Within hybrid DFT (HSE06), an N atom (bonded to 2 Si at 1.73 to 1.79 Å and 1 Sb at 2.07 Å; bonded to the added Sb; 5.0 Å into the amorphous Si3N4 from the other interface) at a Si dangling bond (backed by three N) with Sb in place of the Si (charge +1; spin moment 1 μB; 6.7 Å into the amorphous Si3N4 from the interface) in a stack of SiO$_2$ film on Si$_3$N$_4$ (remark: one small model of the interface) is found to have an intrinsic-atomic-orbital (IAO) charge of N (ground state) of -1.09 e.

Within hybrid DFT (HSE06), an N atom (bonded to 3 Ga at 1.84 Å; 2.3 Å from the defect's centre; 6.4 Å into the GaN from the interface at the N face (000-1) of GaN) at a Ga vacancy (charge -3; 4.2 Å into the GaN from the interface at the N face (000-1) of GaN) in a stack of Al2O3 on GaN(0001) (remark: one small model of the interface; the glass has partly ordered) is found to have an intrinsic-atomic-orbital (IAO) charge of N (ground state) of -0.92 e.